Calculated properties

With transition-state theory on rev-vdW-DF2//r2SCAN+rVV10, we obtain for the reaction C2H5S* + H2 → EtSH + H* at a full inhibitor layer of ethanethiol (bound by EtSH → C2H5S* + ½ H2; 6.1 per nm²) on bare Cu(111) (1.48 nm² cell, gas at 10 Pa) (remark: r2SCAN+rVV10 missed its lab check on layers' densities and losses) a Arrhenius activation energy of desorption of the gaseous product (250 °C) of 0.48 eV and a log10 of the rate constant of desorption of the gaseous product in s⁻¹ (250 °C) of 12.1.

Calculations on the reaction OH* + ethanedithiol → C2H5S2* + H2O (ethanedithiol = 1,2-ethanedithiol) on a-Al₂O₃ with an OH site density of 7.2 sites/nm² (1.11 nm² cell, gas at 10 Pa) with transition-state theory on r2SCAN+rVV10 (remark: not checked against measurements; one patch of a glass that a learned potential made; the slab has a lower form) yield a Arrhenius activation energy of desorption of the gaseous product (250 °C) of 0.52 eV, a log10 of the prefactor of desorption of the gaseous product in s⁻¹ (250 °C) of 16.9 and a log10 of the rate constant of desorption of the gaseous product in s⁻¹ (250 °C) of 11.9.